Calculated properties

uranyl fluoride, 2D form / HISS / valence band maximum below the vacuum level: 11.2 eV
(11-20)-oriented LuPo2Tl surface in R-3m, 13.2 Å film / r2SCAN meta-GGA / valence band maximum below the vacuum level: 4.4 eV
(11-20)-oriented LuNaPo2 surface in R-3m, 6.6 Å film / PBEsol+D3 / valence band maximum below the vacuum level: 4.0 eV
(010)-oriented BrHOSr surface in C2/m, 10.6 Å film / r2SCAN meta-GGA / valence band maximum below the vacuum level: 6.0 eV
Se6Ti2Zr, neutral missing Ti atom in a sheet, 27-atom cell / r2SCAN meta-GGA (remark: doubtful) / valence band maximum below the vacuum level: 6.0 eV
(100)-oriented ordered Mg0.4Cd0.6Te surface in Imm2, 4.6 Å film / DFT (PBEsol) / valence band maximum below the vacuum level: 5.6 eV
CdCl2-type cobalt(II) chloride in R-3m, 2D form, 2 layers / r²SCAN+rVV10 / valence band maximum below the vacuum level: 6.9 eV
SrSeO3 in Pnma, (100) surface, 18.7 Å film / r²SCAN+D3(BJ)-ATM / valence band maximum below the vacuum level: 5.8 eV
Mo2SSe2Te in Cm, 2D form, 2 layers / rVV10 (remark: doubtful) / valence band maximum below the vacuum level: 5.3 eV
(110)-oriented RbSTl surface in C2/m, 4.2 Å film / DFT (PBEsol) / valence band maximum below the vacuum level: 3.9 eV
ordered SnS0.5Se0.5 in Pmc2_1, 2D form, 4 layers / r²SCAN+rVV10 (remark: doubtful) / valence band maximum below the vacuum level: 4.6 eV
Hf2ZrS3Se3 in P31m, sheet, 1 layer / rVV10 / valence band maximum below the vacuum level: 6.0 eV
S3Se5Sn3V in Pm, 2D form, 2 layers / HSE06+D3(BJ) (remark: doubtful) / valence band maximum below the vacuum level: 6.2 eV
MoS2SeTeW, 2D form / PBE0@PBE (remark: doubtful) / valence band maximum below the vacuum level: 6.5 eV
Sc2Te3 in Immm, (010) surface, 17.3 Å film / vdW-DF-cx / valence band maximum below the vacuum level: 4.9 eV
Na2CdSiSe4 in I-4, (100) surface, 16.7 Å film / HSEsol / valence band maximum below the vacuum level: 6.3 eV